Simulation summary

Crystal & Case & Method & Remark & Result \\
\hline
CHOH adsorbed on Ru(0001) precovered with 5.9 Cl per nm² & 1.02 nm² cell & optB88-vdW//rev-vdW-DF2 & the same calculation in rev-vdW-DF2 missed its lab check on clean surfaces; an adsorbed state may be short-lived & reaction energy to form it from the gases CH4, H2O and H2 1.38 eV; change in adsorption energy relative to the clean surface (positive = weaker binding) 0.21 eV \\
Ga_As near the HfO2/GaAs(110) interface & 1.1 Å into the GaAs from interface 1, the upper (110) face of GaAs against HfO2, at a site bonded to 3 Ga + 1 Hf, Fermi level at the VBM of GaAs, against α-Ga and grey As & r²SCAN & one site in one model; not converged with the cell's size; not checked against measurements & E^f (q = -1) 2.29 eV; E^f (q = -2) 3.08 eV \\
Hf(HN(CH3)2)CpN adsorbed on Hf/N-terminated HfN(100) & - & RPBE//rev-vdW-DF2 & the same calculation in rev-vdW-DF2 missed its lab check & energy of formation from Hf(s), CH4(g), NH3(g) and H2(g) 7.60 eV \\
interstitial O near the interface of amorphous HfO2 on amorphous InGaZnO4 & 5.9 Å into the amorphous InGaZnO4 from interface 2, bonded to 1 In + 1 O + 1 Zn at charge 0, bonded to 1 Ga + 1 In + 1 Zn at charge -2, Fermi level at the VBM of amorphous InGaZnO4, against O2 molecules & HSE & one site in one model; not checked against measurements & E^f (q = 0) 0.85 eV \\
N(CH3)2–NiSi(010) adsorption system (nickel/silicon surface termination, Miller indices in the b < a < c setting) & - & r2SCAN+rVV10//rev-vdW-DF2 & the same calculation in rev-vdW-DF2 missed its lab check & reaction energy to form it from the gases CH4, NH3 and H2 0.74 eV \\
Ir(CO) adsorbate on Ir(100) & - & r2SCAN+rVV10//rev-vdW-DF2 & the same calculation in rev-vdW-DF2 missed its lab check & energy of formation from Ir(s), CH4(g), H2O(g) and H2(g) 1.57 eV \\
N(CH3)2 on the Al/Cu-terminated η2-CuAl(001) surface, with a the longest and b the shortest cell axis & - & r2SCAN+rVV10//rev-vdW-DF2 & the same calculation in rev-vdW-DF2 missed its lab check & reaction energy to form it from the gases CH4, NH3 and H2 0.99 eV \\
O interstitial near the amorphous HfO2/amorphous InGaZn4O7 interface & 0.3 Å into the amorphous HfO2 from interface 2, bonded to 1 O at charge +2, bonded to 1 Hf + 1 In + 1 Zn at charge -2, Fermi level at the VBM of amorphous InGaZn4O7, against O2 molecules & HISS & one site in one model; includes a wider rearrangement of the stack; its depth differs with its charge; not checked against measurements & E^f (q = +1) -1.29 eV \\